Computed values

| compound | symmetry | system | functional | remark | result |
|---|---|---|---|---|---|
| ordered ZnS₀.₃₇₅Se₀.₆₂₅ | R3m, #160 | point defect Cl_S (site 2 of 3), 1-in-9 replacement | r²SCAN | - | theoretical widest gap near the Fermi level 1.591 eV; theoretical gap between filled and empty levels 0.000 eV |
| CFLaN₂ | P2₁/m, #11 | (110) surface, film 12.6 angstroms in thickness | r²SCAN | - | surface energy 0.57 J/m² |
| NiAu2Sn4 | C2/m | (001) surface, 17.3 Å film | r2SCAN+rVV10 | - | surface energy 1.18 J/m² |
| Br₂K₂ORb₂ | I4/mmm, #139 | point defect V_O⁰, 35-atom supercell | r²SCAN | - | mean outward shift of the defect site's first shell of neighbours 0.210 Å; largest shift of a host atom 0.385 Å |
| CaCo₄La | F-43m, #216 | point defect Ca_Co⁰, 24-atom supercell | PBEsol | - | density of states within about 0.4 eV of the Fermi level 1.262 states/eV per atom; spin polarisation near the Fermi level -43.12 %; net spin moment of the cell 9.109 μB; largest spin moment on one atom 0.819 μB |
| NbO₄V | C2/m, #12 | (001) surface, film 12.5 angstroms in thickness | GAM | - | net magnetic moment 0.33 μB per atom |
| Ga₂S₂Se₂Zn | P1, #1 | - | PBEsol | - | density 4.578 g/cm³; mean distance to the nearest neighbour 2.346 Å; lattice constant a 5.374 Å; lattice constant b 5.408 Å; lattice constant c 6.509 Å; mean distance from Se to its 3 nearest neighbours 2.431 Å |
| Ti8Ta2Al4C5Cl | Cm | far pair | CHGNet 0.3.0 (machine-learned potential) | - | interaction energy of the pair (negative for attraction) -0.487 eV |
| AuCu₂La₂ | P4/mbm, #127 | point defect V_Cu⁰, 30-atom supercell, referenced to the pure elements | PET-OMat-S (machine-learned potential) | - | formation energy 0.32 eV |
| CrRaS₂ | - | film, in (001) orientation,, thickness ≈ 9 Å, indices referred to the ordered cell, O substituted for the outermost S | HSEsol | doubtful: this k-mesh is coarse for a metal | work function 1.48 eV |
| CrMo₂N₄V | P3m1, #156 | point defect Ta_V, 1-in-4 replacement | r²SCAN | doubtful: it includes the strain energy of another functional's geometry | substitution energy -0.16 eV |
| HfN₂Nb | P-6m2, #187 | point defect V_N⁰ (next to 3 Hf and 3 Nb), 48-atom supercell, referenced to the pure elements | r2SCAN+SOC | doubtful: it includes the strain energy of another functional's geometry | formation energy 3.23 eV |
| Sn3Ge2Si | I-4m2 | (100) surface, 8.6 Å film, hydrogen-capped | PET-OMat-S (machine-learned potential) | - | surface energy relative to the bulk and H2 molecules 0.300 J/m² |
| CIn₂Ni₆ | Fm-3m, #225 | - | HISS | - | density of states within about 0.2 eV of the Fermi level 0.411 states/eV per atom |
| Ta3CN2 | P-6m2 | - | r2SCAN+SOC | - | density of states within about 0.4 eV of the Fermi level 0.364 states/eV per atom |
| Cu₂GeHgS₃Se | Cm, #8 | point defect Te_Se, 1-in-4 replacement | PET-OMat-S (machine-learned potential) | - | substitution energy 0.45 eV |
| silver aluminium telluride | - | film, in (010) orientation,, slab thickness ca. 9 Å, Miller indices {110} referred to the underlying cubic lattice | PBEsol | - | lattice constant a 4.411 Å; lattice constant b 6.217 Å; mean distance to the nearest neighbour 2.598 Å; height between the outermost atoms 6.969 Å |
| Sr2Au3Ag | Fmmm | - | r²SCAN | - | volume 25.6 Å³ per atom |
| ordered Hf₀.₅Zr₀.₅Se₁.₅Te₀.₅ | C2/m, #12 | point defect Hf_Zr⁰ (next to 6 Se), 36-atom supercell, referenced to the pure elements | r2SCAN+D3(BJ)-ATM | - | formation energy 0.10 eV |
| As₂Ga₂In₅Sb₅ | R3m, #160 | point defect V_Sb⁰ (site 3 of 5), 42-atom supercell | r²SCAN | - | density of states within about 0.4 eV of the Fermi level 0.096 states/eV per atom |
| GaPtRh₆ | C2/m, #12 | - | r²SCAN | - | density of states within about 0.4 eV of the Fermi level 1.164 states/eV per atom |
| BaSr2Mn2Si4O14 | C2 | - | HSE06 | - | largest spin moment on one atom 3.800 μB |
| CaNNiP | - | film, in (100) orientation,, thickness ≈ 7 Å, indices referred to the ordered cell, Cd substituted for the outermost Ca | HSE06 | - | theoretical band gap 0.00 eV |
| Al₂Cu₄Zn₃ | P-3m1, #164 | - | PET-OMat-S (machine-learned potential) | without LO-TO splitting | highest zone-center phonon frequency 274 cm⁻¹ |